{"formula": "a free-standing (100) film of 8 cation layers cut from tetragonal (P42/nmc) Hf0.5Zr0.5O2", "case": "indexed on a 3.6 × 3.6 × 5.2 Å cell, Hf and Zr in alternate planes, with 1 × (O replaced by NH) on each face per 37 Å² cell", "xc": "PBEsol on r2SCAN+rVV10 geometries", "remark": "not checked against measurements; the bare film is only metastable; it may have no barrier to the lower form; only metastable", "energy change from the bare film (per O replaced by NH, taking up NH3 and giving off H2O, negative if favorable) [eV]": 0.721}
{"formula": "free-standing (011) slab of polar orthorhombic (Pca21) ZrO2 with 8 cation layers", "case": "c as the polar axis, uptake of 5 H2O per surface in a 38 Å² cell", "xc": "one-shot HSE06 on r2SCAN+rVV10 orbitals and geometries", "remark": "the same calculation in r2SCAN+rVV10 missed its lab check; includes the effect of the field from its faces' net charge; the bare film is only metastable", "energy change from the bare film (per H2O taken up, negative if favorable) [eV]": -0.946}
{"formula": "a free-standing (112) film of 8 cation layers cut from tetragonal (P42/nmc) HfO2", "case": "indexed on a 3.6 × 3.6 × 5.2 Å cell, with 1 HF taken up on each face per 36 Å² cell", "xc": "r2SCAN+rVV10", "remark": "not checked against measurements; the bare film is only metastable; it may have no barrier to the lower form; only metastable", "energy change from the bare film (per HF taken up, negative if favorable) [eV]": -3.202}